DFT results

| compound | space group | theory | remark | result |
|---|---|---|---|---|
| AcCuZr2N4 | Cmcm | r²SCAN | - | mean atomic volume 13.3 Å^3/atom |
| La2YHfP4 | P2/m | r²SCAN | - | Drude plasma frequency 3.81 eV; Fermi-surface rms average of vF 7.66 ×10⁵ m/s; product of resistivity and mean free path 26.1 ×10⁻¹⁶ Ω m²; smallest intraband plasma frequency 3.74 eV; maximum plasma frequency 3.89 eV; ρλ along the most favorable axis 25.4 ×10⁻¹⁶ Ω m² |
| BaTi2As2O | P4/mmm | r²SCAN | - | relative change in magnetic moment per unit volumetric strain, (dM/M)/(dV/V) 2.19; bulk modulus B 74.2 GPa |
| Ba₂CuTeO₆ | #139 | r2SCAN+U | - | mean Bader charge on barium atoms 1.60 e; mean Bader charge on copper atoms 1.30 e; mean Bader charge on tellurium atoms 3.37 e; mean Bader charge on oxygen atoms -1.31 e |
| Y₃Ir₂Si₄ | #12 | r²SCAN | metallic, and in good metals electrons carry most of the heat | bulk/shear modulus ratio 1.75; compressional wave velocity 5.38 km s⁻¹; shear wave velocity 3.06 km s⁻¹; average sound speed v_avg 3.40 km s⁻¹; θ_Debye 382 K; κ_min 0.91 W/(m·K) |
| Ba₄Pt₂Bi₅ | #10 | r2SCAN+rVV10 | - | N(EF) with SOC 0.37 per eV per atom |
| TiFe₅ | #65 | r²SCAN | - | interband imaginary permittivity ε″ at 0.5 eV 55; interband imaginary permittivity ε″ at 0.75 eV 34; interband imaginary permittivity ε″ at 1 eV 28; interband imaginary permittivity ε″ at 1.25 eV 27; interband imaginary permittivity ε″ at 1.5 eV 27; interband imaginary permittivity ε″ at 2 eV 23 |
| MoRu₆Al₅ | #65 | r²SCAN | - | mean Bader charge on molybdenum atoms 0.90 e; mean Bader charge on ruthenium atoms -1.85 e; mean Bader charge on aluminum atoms 2.04 e |
| SrZnAl3 | I4mm | r²SCAN | - | spectral reflectance R(λ) at 450 nm 60 %; spectral reflectance R(λ) at 550 nm 56 %; spectral reflectance R(λ) at 633 nm 58 %; spectral reflectance R(λ) at 650 nm 58 % |
| Li2V2(PO4)3 | P21/c | r2SCAN+U shifted to the HSE06 gap | - | zero-frequency electronic refractive index 1.96; electronic dielectric constant 3.83; refractive index n (λ = 589 nm) 1.24; long-wavelength Δn 0.175; optical birefringence at 589 nm 0.581; energy at which direct absorption first reaches 1 per micrometre 1.66 eV |
| Sr₃Ga₂Ge₂ | #12 | r²SCAN | - | colour parameter L* 70; colour parameter a* -2; yellowness (b*) -3; CIELAB chroma C* 3 |
| Sr3Pd3Al2 | Pnma | r²SCAN | - | worst-axis ρ0λ 57.0 ×10⁻¹⁶ Ω m² |
| SrZnAs₂ | #139 | r²SCAN | - | bare intraband plasma frequency ħω_p 4.18 eV; lowest bare plasma energy over all polarisations 0.38 eV; position of the lowest plasmon resonance 2.00 eV; width of the transparent region above the plasmon frequency 0.00 eV; solar absorptance at zero transmittance 52 %; visible light transmittance of a 10 nm film 72 % |
| Sr₃AgIn | #63 | r²SCAN | - | spectral reflectance R(λ) at 450 nm 46 %; spectral reflectance R(λ) at 550 nm 48 %; spectral reflectance R(λ) at 633 nm 63 %; spectral reflectance R(λ) at 650 nm 64 % |
| SrAg10Zn2 | Fmmm | r²SCAN | - | density of states at the Fermi energy 0.28 per eV per atom |
| Y₃RhIr₂ZnIn₂ | #38 | r²SCAN | - | Y 4d projected DOS at the Fermi level (states/eV per Y atom) 0.70; Rh 4d projected DOS at the Fermi level (states/eV per Rh atom) 0.52; Ir 5d projected DOS at the Fermi level (states/eV per Ir atom) 0.44; Zn 3d projected DOS at the Fermi level (states/eV per Zn atom) 0.011; In 5s projected DOS at the Fermi level (states/eV per In atom) 0.046; In 5p projected DOS at the Fermi level (states/eV per In atom) 0.72 |
| CeNi₂Al₅ | #71 | r²SCAN | - | real part of the relative permittivity at 633 nm 2.1; ε″(633 nm) 23 |
| Sr₄P₃ | #220 | r2SCAN+rVV10 | - | bare intraband plasma frequency ħω_p 1.65 eV; position of the lowest plasmon resonance 1.38 eV; width of the transparent region above the plasmon frequency 0.00 eV; solar absorptance at zero transmittance 72 %; visible light transmittance of a 10 nm film 89 %; average interband ε₂ between 800 and 2500 nm 6.6 |
| V₂CrNiIr₂Al₂ | #115 | r²SCAN | - | ΔHf -0.60 eV per atom |
| KLiGa₂H₈ | #148 | r²SCAN | - | Li NQCC (absolute value) 0.010 MHz; frequency of the uppermost Li NQR line 0.005 MHz; EFG tensor eigenvalue Vzz for Ga 1.15 ×10²¹ V/m²; quadrupole asymmetry parameter for gallium 0.00; Ga NQCC (absolute value) 4.76 MHz; frequency of the uppermost Ga NQR line 2.38 MHz |
| SrAu₄ZnAl₂ | #166 | r²SCAN | - | EFG tensor eigenvalue Vzz for Sr -0.40 ×10²¹ V/m²; quadrupole asymmetry parameter for strontium 0.00; Sr NQCC (absolute value) 2.94 MHz; frequency of the uppermost Sr NQR line 0.490 MHz; EFG tensor eigenvalue Vzz for Zn 2.10 ×10²¹ V/m²; quadrupole asymmetry parameter for zinc 0.00 |
| Ni₈In₂Bi | #123 | r²SCAN | - | worst-axis ρ0λ 33.6 ×10⁻¹⁶ Ω m² |
| YIrSn | #62 | r²SCAN | - | interband imaginary permittivity ε″ at 0.5 eV 51; interband imaginary permittivity ε″ at 0.75 eV 47; interband imaginary permittivity ε″ at 1 eV 33; interband imaginary permittivity ε″ at 1.25 eV 23; interband imaginary permittivity ε″ at 1.5 eV 15; interband imaginary permittivity ε″ at 2 eV 11 |
| Cs₄AuICl₂ | #139 | r2SCAN+rVV10 | - | conduction-band effective mass parallel to the ab plane 0.74 m₀ |